Computed values

| Formula | Space group | Theory | Remark | Heat of formation [eV per atom] |
|---|---|---|---|---|
| W₃N | No. 182 | vdW-DF-C09 | - | -0.25 |
| PtPdSi₂ | No. 26 | AM05 | - | -0.70 |
| Hf4AlSiC2 | P-6m2 | LDA | doubtful: it includes the strain energy of another functional's geometry | -0.79 |
| Nb₃HfS₆ | No. 148 | HSE06 | - | -1.29 |